Task: estimate the DFT (PBEsol) result for the band of the antisymmetric Si-C stretch of CH3 bonded to Si (mixed with the rock of CH3 bonded to Si; one mode per cell) at the reacting site before the step O-SiMe3* + GaMe3 → O-GaMe2* + SiMe4 (earlier: SiMe3(NMe2) binds at O-H and loses NMe2 as HNMe2) on α-cristobalite SiO$_2$(101) surface with 4.9 single silanol groups per nm² (1.6 nm² cell).
Answer: mean length of the stretching bonds 1.865 Å